DFT results

crystal & symmetry & system & functional & remark & formation energy from the elements [eV/atom] \\
\hline
Ir3PtGa4 & P4/mmm & - & r²SCAN+SOC & doubtful: it includes the strain energy of another functional's geometry & -0.42 \\
LaAuSi & P6$_3$/mmc, no. 194 & - & LDA & doubtful: it includes the strain energy of another functional's geometry & -0.86 \\
CuAlTe2 & Pm & sheet, 1 layer & r²SCAN+D3(BJ) & - & -0.25 \\
Sr$_3$PdAl$_3$Ge$_2$ & P-62m, no. 189 & - & LDA & - & -0.59 \\